Simulation summary

Task: estimate the PBE0-D3(BJ)//ωB97X-D3(BJ) result for the gas-phase dissociative ionization e⁻ + B(OH)3 → B(OH)2 + OH⁺ + 2 e⁻ (remark: not checked against measurements).
Answer: thermochemical threshold at 0 K 19.06 eV

Task: estimate the LAK + Boltzmann transport with a constant mean free path result for β-brass (CuZn) (r2SCAN lattice parameters and atomic positions) (remark: not checked against measurements).
Answer: transverse ordinary magnetoresistance Δρ/ρ$_0$ (three-axis mean, B × mean free path = 100 T·nm) 0.70 %, transverse ordinary magnetoresistance Δρ/ρ$_0$ (three-axis mean, B × mean free path = 1000 T·nm) 14 %, longitudinal orbital magnetoresistance Δρ/ρ at Bℓ = 100 T nm, averaged over three axes 0.12 % and longitudinal orbital magnetoresistance Δρ/ρ at Bℓ = 1000 T nm, averaged over three axes 5.6 %

Task: estimate the r²SCAN on HSE06 geometries result for N at an interstitial site ($\mathrm{N_{i}}$) in IGZO (InGaZnO$_4$) (#10) (Ga and Zn ordered in rows, charge +1, spin 1, about Cs symmetry, nucleus: N with 1 O at 1.24 Å and 2 In at 2.26 Å, part of the defect and with the most spin) (remark: this charge is never the stable one; in a test radical the isotropic part was over 25% off the all-electron value).
Answer: ¹⁴N isotropic hyperfine coupling constant 36.6 MHz and ¹⁴N anisotropic hyperfine constant b (A∥ = a + 2b) -17.2 MHz

Task: estimate the r²SCAN+rVV10 result for a free-standing (101) slab of tetragonal (P42/nmc) HfO$_2$ with 6 cation layers (bare slab with 2 Dy replacing Hf in the second cation layer and 1 oxygen vacancy per 45 Å² in-plane cell, indices in the 3.6 × 3.6 × 5.2 Å basis) (remark: not checked against measurements; the doped film is only metastable).
Answer: solution energy (taking up bixbyite Dy2O3 and giving off monoclinic HfO2) -0.690 eV per Dy and ΔE$_{vac}$(doped) − ΔE$_{vac}$(undoped) with ΔE$_{vac}$ taken as dopant-side face minus far face -1.13 eV